Crystal	Symmetry	Case	Theory	ΔE_ads of undissociated CH4 at the r²SCAN level [eV]
ErAgTe2	P-42_1m, #113	(110) surface	r2SCAN	-0.18
BaIr2Si2	P21/c	(110) surface	r2SCAN	-0.13
Cu2CdGeTe3Se	Cm, #8	(010) surface	r2SCAN	-0.13
A15 Nb3Te	-	(100) surface	r2SCAN	-0.18